{"formula": "triclinic HfZr2CrC4", "sg": "P-1, no. 2", "case": "atomic ordering with P-1 symmetry", "xc": "HSE03", "magnetic moment per atom [Bohr magnetons per atom]": 0.26}
{"formula": "TiV3Mn4", "sg": "Pmmm", "xc": "PBEsol", "magnetic moment per atom [Bohr magnetons per atom]": 0.05}
{"formula": "monoclinic Mn6InGa3Al2", "sg": "Cm, no. 8", "xc": "PBEsol", "magnetic moment per atom [Bohr magnetons per atom]": 1.21}
{"formula": "tetragonal MnNi5Ga4", "sg": "P4/mmm, no. 123", "xc": "HSE06", "magnetic moment per atom [Bohr magnetons per atom]": 0.61}
{"formula": "trigonal Ni5Cu7", "sg": "P3m1, no. 156", "case": "biaxially strained by -1.2% in the (0001) plane", "xc": "r2SCAN", "remark": "doubtful: the run may have ended in a false, metastable or unconverged electronic or spin state", "magnetic moment per atom [Bohr magnetons per atom]": 0.18}
{"formula": "NaMnHf2F11", "sg": "C2/m", "xc": "r2SCAN", "magnetic moment per atom [Bohr magnetons per atom]": 0.33}
{"formula": "RhCoPtAl", "sg": "Pmmm", "case": "spins 120° spiral", "xc": "HSE06", "magnetic moment per atom [Bohr magnetons per atom]": 0.00}
{"formula": "tetragonal FePt2Ni", "sg": "P4/mmm, no. 123", "xc": "PBEsol", "magnetic moment per atom [Bohr magnetons per atom]": 1.17}
{"formula": "tetragonal NiCoSi", "sg": "P4/nmm, no. 129", "xc": "mBEEF", "magnetic moment per atom [Bohr magnetons per atom]": 0.25}
{"formula": "tetragonal CoNi5", "sg": "P4/mmm, no. 123", "case": "biaxially strained by +0.5% in the (001) plane", "xc": "HSE06", "magnetic moment per atom [Bohr magnetons per atom]": 1.00}
{"formula": "TaCrNi6", "sg": "Pmm2", "xc": "r2SCAN", "magnetic moment per atom [Bohr magnetons per atom]": 0.00}
{"formula": "trigonal K3ErV2O8", "sg": "P-3m1, no. 164", "xc": "mBEEF", "magnetic moment per atom [Bohr magnetons per atom]": 0.21}
{"formula": "rhombohedral VMoF6", "sg": "R-3, no. 148", "xc": "HSE12s", "magnetic moment per atom [Bohr magnetons per atom]": 0.62}
{"formula": "tetragonal PtNi3", "sg": "I4/mmm, no. 139", "case": "in the ferromagnetic phase", "xc": "PBEsol+SOC", "magnetic moment per atom [Bohr magnetons per atom]": 0.53, "expt.": "Ni0.75Pt0.25 (alloy): saturation moment per atom = 0.44 μB"}
{"formula": "cubic PuAl3", "sg": "Pm-3m, no. 221", "xc": "HSE06", "magnetic moment per atom [Bohr magnetons per atom]": 0.00}
{"formula": "hexagonal Co4PtCu", "sg": "P-6, no. 174", "xc": "WC", "magnetic moment per atom [Bohr magnetons per atom]": 1.19}
{"formula": "rhombohedral HfZrVSe6", "sg": "R3, no. 146", "xc": "vdW-DF", "magnetic moment per atom [Bohr magnetons per atom]": 0.13}
{"formula": "monoclinic Cs2NiRhS4", "sg": "P2/c, no. 13", "xc": "r2SCAN", "magnetic moment per atom [Bohr magnetons per atom]": 0.12}
{"formula": "orthorhombic Ti3NbO8", "sg": "Cmmm, no. 65", "xc": "HSE06", "magnetic moment per atom [Bohr magnetons per atom]": 0.08}
{"formula": "trigonal CoCu2", "sg": "P-3m1, no. 164", "case": "biaxially strained by -3% in the (0001) plane", "xc": "r2SCAN", "magnetic moment per atom [Bohr magnetons per atom]": 0.58}
{"formula": "hexagonal Mn5Au", "sg": "P-62m, no. 189", "xc": "HSE06", "magnetic moment per atom [Bohr magnetons per atom]": 3.65}
{"formula": "CsVCl3", "sg": "P63/mmc", "xc": "AM05+U+SOC", "remark": "doubtful", "magnetic moment per atom [Bohr magnetons per atom]": 0.60}
{"formula": "trigonal Ir3RhCo6", "sg": "P3m1, no. 156", "xc": "mTASK", "magnetic moment per atom [Bohr magnetons per atom]": 1.39}
{"formula": "tetragonal UFeGa5", "sg": "P4/mmm, no. 123", "case": "under uniaxial strain of +2% in the [110] direction", "xc": "r2SCAN", "remark": "doubtful: the run may have ended in a false, metastable or unconverged electronic or spin state", "magnetic moment per atom [Bohr magnetons per atom]": 0.16}